{"compound": "AlCrGe", "space_group": "Fdd2", "method": "r2SCAN", "Im ε_inter at ħω = 3 eV": 28, "Im ε_inter at ħω = 5 eV": 15}
{"compound": "Mg2PdAu", "space_group": "P4/mmm", "method": "r2SCAN", "Im ε_inter at ħω = 0.5 eV": 86, "Im ε_inter at ħω = 0.75 eV": 49, "Im ε_inter at ħω = 1 eV": 24, "Im ε_inter at ħω = 1.25 eV": 16, "Im ε_inter at ħω = 1.5 eV": 11, "Im ε_inter at ħω = 2 eV": 6.9}
{"compound": "Co2Fe3", "space_group": "I4/mmm", "method": "r2SCAN", "Im ε_inter at ħω = 0.5 eV": 16, "Im ε_inter at ħω = 0.75 eV": 13, "Im ε_inter at ħω = 1 eV": 17, "Im ε_inter at ħω = 1.25 eV": 21, "Im ε_inter at ħω = 1.5 eV": 20, "Im ε_inter at ħω = 2 eV": 16}
{"compound": "Ce4PaO10", "space_group": "I4/mmm", "method": "r2SCAN", "Im ε_inter at ħω = 0.5 eV": 1.8, "Im ε_inter at ħω = 0.75 eV": 1.0, "Im ε_inter at ħω = 1 eV": 0.56, "Im ε_inter at ħω = 1.25 eV": 0.21, "Im ε_inter at ħω = 1.5 eV": 0.14, "Im ε_inter at ħω = 2 eV": 0.01}
{"compound": "La5Rh3In2", "space_group": "I213", "method": "r2SCAN", "Im ε_inter at ħω = 0.5 eV": 85, "Im ε_inter at ħω = 0.75 eV": 42, "Im ε_inter at ħω = 1 eV": 26, "Im ε_inter at ħω = 1.25 eV": 22, "Im ε_inter at ħω = 1.5 eV": 18, "Im ε_inter at ħω = 2 eV": 16}
{"compound": "In3LaMg2", "space_group": "P63/mmc", "method": "r2SCAN", "Im ε_inter at ħω = 0.5 eV": 88, "Im ε_inter at ħω = 0.75 eV": 64, "Im ε_inter at ħω = 1 eV": 44, "Im ε_inter at ħω = 1.25 eV": 30, "Im ε_inter at ħω = 1.5 eV": 39, "Im ε_inter at ħω = 2 eV": 24}
{"compound": "Ni4SiZn3", "space_group": "P4/mmm", "method": "r2SCAN", "Im ε_inter at ħω = 3 eV": 9.0, "Im ε_inter at ħω = 5 eV": 7.9}
{"compound": "Au2LiO4Pd", "space_group": "C2/m", "method": "r2SCAN", "Im ε_inter at ħω = 3 eV": 6.8, "Im ε_inter at ħω = 5 eV": 8.7}
{"compound": "BaPt5Ga3", "space_group": "Cmcm", "method": "r2SCAN", "Im ε_inter at ħω = 0.5 eV": 70, "Im ε_inter at ħω = 0.75 eV": 57, "Im ε_inter at ħω = 1 eV": 45, "Im ε_inter at ħω = 1.25 eV": 27, "Im ε_inter at ħω = 1.5 eV": 21, "Im ε_inter at ħω = 2 eV": 18}
{"compound": "C15 Fe2Hf", "space_group": "Fd-3m", "method": "r2SCAN", "Im ε_inter at ħω = 3 eV": 14, "Im ε_inter at ħω = 5 eV": 7.8}
{"compound": "Mg3Pt2", "space_group": "C2/m", "method": "r2SCAN", "Im ε_inter at ħω = 0.5 eV": 111, "Im ε_inter at ħω = 0.75 eV": 82, "Im ε_inter at ħω = 1 eV": 50, "Im ε_inter at ħω = 1.25 eV": 30, "Im ε_inter at ħω = 1.5 eV": 21, "Im ε_inter at ħω = 2 eV": 13}
{"compound": "EuGdMg2", "space_group": "P4/mmm", "method": "r2SCAN", "Im ε_inter at ħω = 0.5 eV": 54, "Im ε_inter at ħω = 0.75 eV": 32, "Im ε_inter at ħω = 1 eV": 24, "Im ε_inter at ħω = 1.25 eV": 21, "Im ε_inter at ħω = 1.5 eV": 18, "Im ε_inter at ħω = 2 eV": 12}
{"compound": "GeNNi2Sr2", "space_group": "Immm", "method": "r2SCAN", "Im ε_inter at ħω = 0.5 eV": 16, "Im ε_inter at ħω = 0.75 eV": 14, "Im ε_inter at ħω = 1 eV": 14, "Im ε_inter at ħω = 1.25 eV": 12, "Im ε_inter at ħω = 1.5 eV": 12, "Im ε_inter at ħω = 2 eV": 14}
{"compound": "CaNiSn2", "space_group": "P21/m", "method": "r2SCAN", "Im ε_inter at ħω = 0.5 eV": 35, "Im ε_inter at ħω = 0.75 eV": 28, "Im ε_inter at ħω = 1 eV": 19, "Im ε_inter at ħω = 1.25 eV": 16, "Im ε_inter at ħω = 1.5 eV": 13, "Im ε_inter at ħω = 2 eV": 13}
{"compound": "Cu2Ga2La", "space_group": "I4/mmm", "method": "r2SCAN", "Im ε_inter at ħω = 0.5 eV": 50, "Im ε_inter at ħω = 0.75 eV": 36, "Im ε_inter at ħω = 1 eV": 38, "Im ε_inter at ħω = 1.25 eV": 29, "Im ε_inter at ħω = 1.5 eV": 19, "Im ε_inter at ħω = 2 eV": 14}
{"compound": "MgHfIrPt", "space_group": "F-43m", "method": "r2SCAN", "Im ε_inter at ħω = 3 eV": 9.1, "Im ε_inter at ħω = 5 eV": 11}